Simulation summary

At the r2SCAN+U level, BiFeO3 (space group Pm) shows a n(Bi 6s) per atom summed over filled states of 1.8, a barycentre of the filled part of the Bi 6s band referenced to the valence band edge E_v of -8.42 eV, a n(Bi 6p) per atom summed over filled states of 1.4, a barycentre of the filled part of the Bi 6p band referenced to the valence band edge E_v of -3.49 eV, a n(Fe 3d) per atom summed over filled states of 5.7 and a barycentre of the filled part of the Fe 3d band referenced to the valence band edge E_v of -5.27 eV.
At the r2SCAN+U level, MnV2(PO4)3 (space group C2/c) shows a n(O 2p) per atom summed over filled states of 5.0 and a DOS-weighted average of E − E_F over occupied O 2p states of -4.82 eV.
According to r²SCAN, Sc3IrGa2 (space group P4/mmm) has a n(Ga 4p) per atom summed over filled states of 2.4 and a DOS-weighted average of E − E_F over occupied Ga 4p states of -2.70 eV.
At the r²SCAN level, Sr2Ga5Ge3 (space group P-4m2) shows a n(Ge 4p) per atom summed over filled states of 2.9 and a DOS-weighted average of E − E_F over occupied Ge 4p states of -3.85 eV.
According to r²SCAN, BaNiSi (space group Pnma) has a n(Ba 5p) per atom summed over filled states of 6.0, a DOS-weighted average of E − E_F over occupied Ba 5p states of -13.81 eV, a n(Ni 3d) per atom summed over filled states of 8.9, a DOS-weighted average of E − E_F over occupied Ni 3d states of -2.01 eV, a n(Si 3p) per atom summed over filled states of 3.6 and a DOS-weighted average of E − E_F over occupied Si 3p states of -2.32 eV.
According to r2SCAN+rVV10, C18H14BrNO2 (space group P-1) has a n(N 2p) per atom summed over filled states of 3.6, a barycentre of the filled part of the N 2p band referenced to the valence band edge E_v of -4.08 eV, a n(Br 4p) per atom summed over filled states of 5.0 and a barycentre of the filled part of the Br 4p band referenced to the valence band edge E_v of -3.27 eV.
According to r2SCAN+rVV10, C11H14ClN3O3S (space group P-1) has a n(C 2p) per atom summed over filled states of 2.6, a barycentre of the filled part of the C 2p band referenced to the valence band edge E_v of -5.57 eV, a n(H 1s) per atom summed over filled states of 0.6, a barycentre of the filled part of the H 1s band referenced to the valence band edge E_v of -7.08 eV, a n(O 2p) per atom summed over filled states of 4.9 and a barycentre of the filled part of the O 2p band referenced to the valence band edge E_v of -4.35 eV.
According to r²SCAN, ScCo2Ge2 (space group I4/mmm) has a n(Sc 3d) per atom summed over filled states of 1.9, a DOS-weighted average of E − E_F over occupied Sc 3d states of -2.28 eV, a n(Co 3d) per atom summed over filled states of 8.0, a DOS-weighted average of E − E_F over occupied Co 3d states of -2.00 eV, a n(Ge 4s) per atom summed over filled states of 1.4 and a DOS-weighted average of E − E_F over occupied Ge 4s states of -9.72 eV.
According to r2SCAN+U, Sr2CoPdO6 (space group P-1) has a n(Co 3d) per atom summed over filled states of 6.8, a DOS-weighted average of E − E_F over occupied Co 3d states of -4.76 eV, a n(Pd 4d) per atom summed over filled states of 7.7, a DOS-weighted average of E − E_F over occupied Pd 4d states of -4.15 eV, a n(O 2p) per atom summed over filled states of 5.0 and a DOS-weighted average of E − E_F over occupied O 2p states of -2.24 eV.
According to r2SCAN+rVV10, Cs6At2Br3 (space group C2/m) has a n(Cs 5p) per atom summed over filled states of 6.0, a DOS-weighted average of E − E_F over occupied Cs 5p states of -10.75 eV, a n(At 6p) per atom summed over filled states of 5.7, a DOS-weighted average of E − E_F over occupied At 6p states of -3.88 eV, a n(Br 4p) per atom summed over filled states of 5.8 and a DOS-weighted average of E − E_F over occupied Br 4p states of -4.70 eV.
According to r2SCAN+rVV10, Ag2InGaTe2Se2 (space group C2) has a n(Ag 4d) per atom summed over filled states of 9.9, a barycentre of the filled part of the Ag 4d band referenced to the valence band edge E_v of -3.55 eV, a n(In 5s) per atom summed over filled states of 1.1, a barycentre of the filled part of the In 5s band referenced to the valence band edge E_v of -6.16 eV, a n(In 5p) per atom summed over filled states of 1.6 and a n(Ga 4s) per atom summed over filled states of 1.1.
According to r²SCAN, Hf2FePdBi2 (space group I-42d) has a n(Bi 6s) per atom summed over filled states of 1.6, a barycentre of the filled part of the Bi 6s band referenced to the valence band edge E_v of -11.75 eV, a n(Bi 6p) per atom summed over filled states of 3.6 and a barycentre of the filled part of the Bi 6p band referenced to the valence band edge E_v of -3.58 eV.
According to r2SCAN+rVV10, Na2Si2Se5 (space group Cmcm) has a n(Si 3p) per atom summed over filled states of 2.3, a n(Se 4p) per atom summed over filled states of 4.6 and a barycentre of the filled part of the Se 4p band referenced to the valence band edge E_v of -1.92 eV.
According to r²SCAN, Ta4RuC2 (space group Cmcm) has a n(Ta 5d) per atom summed over filled states of 3.8, a DOS-weighted average of E − E_F over occupied Ta 5d states of -3.51 eV, a n(Ru 4d) per atom summed over filled states of 7.3, a DOS-weighted average of E − E_F over occupied Ru 4d states of -3.14 eV, a n(C 2p) per atom summed over filled states of 3.3 and a DOS-weighted average of E − E_F over occupied C 2p states of -4.85 eV.
At the r²SCAN level, Zr8C4O3 (space group C2/m) shows a n(Zr 4d) per atom summed over filled states of 2.8, a DOS-weighted average of E − E_F over occupied Zr 4d states of -3.53 eV, a n(C 2p) per atom summed over filled states of 3.3, a DOS-weighted average of E − E_F over occupied C 2p states of -3.73 eV, a n(O 2p) per atom summed over filled states of 4.9 and a DOS-weighted average of E − E_F over occupied O 2p states of -7.02 eV.
According to r²SCAN, PtIn6Ga2O8 (space group Fm-3m) has a n(Ga 4s) per atom summed over filled states of 0.5, a barycentre of the filled part of the Ga 4s band referenced to the valence band edge E_v of -6.72 eV, a n(Ga 4p) per atom summed over filled states of 0.8, a barycentre of the filled part of the Ga 4p band referenced to the valence band edge E_v of -4.59 eV, a n(O 2p) per atom summed over filled states of 4.9 and a barycentre of the filled part of the O 2p band referenced to the valence band edge E_v of -3.72 eV.